{"compound": "PdBiTe", "space_group": "#198", "system": "(001) facet, 6.6 Å thin film", "method": "vdW-DF3-opt1", "electron affinity [eV]": 4.45}
{"compound": "NiAsO4", "space_group": "#109", "system": "(110) facet, 13.2 Å thin film", "method": "r2SCAN", "net magnetic moment [μB/atom]": 0.17}
{"compound": "PdNiGe2", "space_group": "#11", "system": "(010) facet, 5.3 Å thin film", "method": "r2SCAN", "work function [eV]": 4.49}
{"compound": "LaRhGa", "space_group": "P4/nmm", "system": "(100) surface, 4.3 Å film", "method": "mBEEF", "work function [eV]": 3.42}
{"compound": "Au3Cu2Ge", "space_group": "P4/mmm", "system": "Pb substituting for Ge, 1 in 4", "method": "AM05", "density of states within about 0.4 eV of the Fermi level [states/eV per atom]": 0.317}
{"compound": "Zr3Fe2Cu", "space_group": "P4/mmm", "method": "r2SCAN", "lattice constant a [Å]": 3.154, "lattice constant c [Å]": 9.798, "density [g/cm³]": 7.647, "mean distance to the nearest neighbour [Å]": 2.751, "shortest distance between two atoms [Å]": 2.738}
{"compound": "HgSnBi2", "space_group": "#225", "method": "r2SCAN", "formation energy [eV/atom]": 0.21}
{"compound": "La6RuIr2Rh", "space_group": "#146", "system": "Hf dopant on a La site (site 2 of 2), 1/18 substitution", "method": "BEEF-vdW", "remark": "doubtful: it includes the strain energy of another functional's geometry", "substitution energy [eV]": 0.56}
{"compound": "A15 Mo3Ge", "space_group": "#223", "system": "Cu dopant on a Ge site, 1/8 substitution", "method": "LDA", "density of states within about 0.4 eV of the Fermi level [states/eV per atom]": 0.493}
{"compound": "strontium hafnate", "space_group": "#62", "system": "Ba dopant on a Sr site, 1/8 substitution", "method": "PBEsol", "substitution energy [eV]": 0.20}
{"compound": "SrCaAuAg", "space_group": "#216", "system": "(110) facet, 7.9 Å thin film", "method": "HSE06", "density of states within about 0.2 eV of the Fermi level [states/eV per atom]": 0.564}
{"compound": "La5Sn3Br", "space_group": "#193", "system": "neutral La vacancy (7-fold site), 36-atom supercell", "method": "HSEsol", "density of states within about 0.4 eV of the Fermi level [states/eV per atom]": 0.570}
{"compound": "B2NP", "space_group": "P-4m2", "method": "PBEsol", "lowest optical phonon at the zone centre (negative if imaginary) [cm⁻¹]": 255.1}
{"compound": "Sn2ZrF8", "space_group": "#12", "system": "sheet, 2L", "method": "HISS", "remark": "doubtful", "hole mass (harmonic mean over directions) [m_e]": 2.118}
{"compound": "CsCNSe", "space_group": "#62", "system": "(100) facet, 4.0 Å thin film", "method": "HSE06", "calculated band gap [eV]": 4.78}
{"compound": "RhPdGa", "space_group": "#107", "method": "PBEsol", "density of states within about 0.2 eV of the Fermi level [states/eV per atom]": 0.563, "mean Fermi velocity [10⁵ m/s]": 5.221, "shear modulus (Hill average) [GPa]": 72.70, "Young's modulus (Hill average) [GPa]": 194.6, "elastic constant C11 [GPa]": 280.0, "elastic constant C12 [GPa]": 143.8}